When a nanosheet of Ga3Te2Se in Cm (1L) is calculated with LDA, the electron affinity χ is 3.6 eV.
When the (11-20) surface of Tl2CO in P3m1 (3.8 Å film) is calculated with PBE, the electron affinity χ is 5.1 eV.
When the (010) surface of LaYO3 in P21/m (3.8 Å film) is calculated with WC, the electron affinity χ is 0.7 eV.
We ran PBEsol on the (10-10) face of NaLi2H3 in P-3m1 (7.9 Å slab) and found that its electron affinity χ is 1.4 eV.
When the (100) face of GeSiO4 in Cmmm (9.2 Å slab) is calculated with WC, the electron affinity χ is 5.6 eV.
We ran HSE06@PBE on the (110) face of RbNaF2 in P4/mmm (10.6 Å slab) and found that its electron affinity χ is 0.8 eV.
When a sheet of rhombohedral Bi2Se3 in R-3m (3 layers) is calculated with r2SCAN+D4, the electron affinity χ is 5.0 eV.
When a nanosheet of Bi4InSbTe9 in Cm (1L) is calculated with PBE+D3(BJ) (remark: doubtful), the electron affinity χ is 4.5 eV.
When the (110) face of sphalerite-type cadmium(II) selenide (13.2 Å slab) is calculated with PBE, the electron affinity χ is 4.6 eV. In the lab, CdSe (P63mc) shows an electron affinity of 4.95 eV (approximate value).
When a nanosheet of WMoTe4 in Cm (4-layer) is calculated with HSE06 (remark: doubtful), the electron affinity χ is 3.8 eV.
When the (11-20) face of Sn2SeTe in R-3m (4.3 Å slab) is calculated with PBEsol, the electron affinity χ is 3.8 eV.
We ran PBE on the (100) face of InGa2N3 in Cmc21 (5.0 Å slab) and found that its electron affinity χ is 4.8 eV.
When a nanosheet of romarchite (tin(II) oxide) (3-layer) is calculated with LDA, the electron affinity χ is 4.3 eV. Measurements on SnO (P4/nmm) find an electron affinity of 3.8 eV (printed film about 4 nm thick, UPS).
We ran PBE on the (110) face of cubic indium mononitride (7.1 Å slab) and found that its electron affinity χ is 4.6 eV. Experiment gives InN (P63mc) an electron affinity of 5.8 eV.
We ran PBE on the (100) face of Ga2AlNP2 in Imm2 (5.4 Å slab) and found that its electron affinity χ is 4.8 eV.
When the (010) face of hafnium zirconate in Pmmn (3.6 Å slab) is calculated with PBE, the electron affinity χ is 2.5 eV.